Calculated properties

bare Ir(111), surface Ir atom (bonded to H and 9 Ir, and to C and B of the adsorbate; 0.1 Å above the adsorbate-free surface's top heavy atom; one of 3 alike) beside intact adsorbed BMe3, coverage 0.98 per nm²; PBEsol ΔSCF on r²SCAN+rVV10 geometries (remark: its lab check passed, but had no case like this; at best metastable, as a reacted form is lower); Ir 4f7/2 BE (vs. EF, one-point calibration to experiment) 60.64 eV; Ir 4f7/2 relative binding energy (substrate line set to zero) -0.17 eV